First-principles data

According to HSE06, interstitial Hf in monoclinic HfO2 in P21/c (charge +3, spin 1/2, about C1 symmetry, nucleus: Hf with 7 O at 2.06 to 2.19 Å, 3.28 Å from the atom with the most spin) has a spin density integrated over the atom's Voronoi cell of 0.005 electrons and an integrated d spin density inside the atomic PAW sphere of 0.004 electrons.
According to PBEsol on HSE06 geometries, the tantalum interstitial in β-silicon nitride (charge +3, spin 1, about S6 symmetry, nucleus: Si with 4 N at 1.71 to 1.80 Å, 3.48 Å from the atom with the most spin, mean of 6 alike) has a spin density integrated over the atom's Voronoi cell of 0.006 electrons.
According to r2SCAN on HSE06 geometries, a vacancy–hydrogen defect pair (Vac_Si–H_i) in silicon-I (charge 0, spin 1/2, about Cs symmetry, nucleus: Si with 4 Si at 2.36 Å, 5.9 Å from the atom with the most spin, mean of 2 alike) has a spin density integrated over the atom's Voronoi cell of 0.017 electrons.
According to DD-PBE0 on HSE06 geometries, interstitial N in 4H-SiC in P63mc (4H polytype, charge 0, spin 1/2, about Cs symmetry, nucleus: Si with 1 N at 1.71 Å and 3 C at 1.84 to 1.91 Å, 2.52 Å from the atom with the most spin, mean of 2 alike) has a spin density integrated over the atom's Voronoi cell of 0.024 electrons.